Calculations on Zr2RhGa2 (space group P4/mbm) with r²SCAN yield an average Zr Bader charge of 1.47 e, an average Rh Bader charge of -1.22 e and an average Ga Bader charge of -0.86 e.
With r2SCAN+rVV10, we obtain for CeK3P2S8 (space group P21/c) an average K Bader charge of 0.85 e, an average Ce Bader charge of 1.90 e, an average P Bader charge of 1.66 e and an average S Bader charge of -0.97 e.
With r²SCAN, we obtain for titanium rhodium nitride (Ti3RhN) (space group Pm-3m) an average Ti Bader charge of 1.44 e, an average Rh Bader charge of -2.33 e and an average N Bader charge of -2.00 e.
Calculations on Pr2Co2I (space group P63/mmc) with r2SCAN+rVV10 yield an average Pr Bader charge of 1.37 e, an average Co Bader charge of -0.95 e and an average I Bader charge of -0.84 e.
With r²SCAN, we obtain for Ni9SnSb2 (space group P4/mmm) an average Ni Bader charge of -0.13 e, an average Sn Bader charge of 0.56 e and an average Sb Bader charge of 0.32 e.
With r²SCAN, we obtain for Tb2FeGa8 intermetallic (space group P4/mmm) an average Tb Bader charge of 1.33 e, an average Fe Bader charge of -0.22 e and an average Ga Bader charge of -0.30 e.
Calculations on TbAgPb intermetallic (space group P63mc) with r²SCAN yield an average Tb Bader charge of 1.53 e, an average Ag Bader charge of -0.67 e and an average Pb Bader charge of -0.86 e.
Calculations on RbInThCl6 (space group P-31c) with r2SCAN+rVV10 yield an average Rb Bader charge of 0.88 e, an average In Bader charge of 0.85 e, an average Th Bader charge of 2.61 e and an average Cl Bader charge of -0.72 e.